{"compound": "Sn₃PbO₄", "system": "freestanding sheet, in-plane uniaxial ε = +1.6%, ⊥ shortest lattice translation", "method": "HSE06@PBE", "remark": "doubtful", "electron affinity χ [eV]": 2.5}